DFT results

Formula; Space group; Case; Method; Remark; Result
LaFe4P12; Im-3; As substituting for P, 1 in 24; DFT-LDA; doubtful; DOS near E_F (about ±0.4 eV) 0.302 states/eV per atom
SnSi3; #156; (11-20) surface, hydrogen-terminated film, 8.1 Å thick; r2SCAN meta-GGA; -; electron affinity (EA) 3.15 eV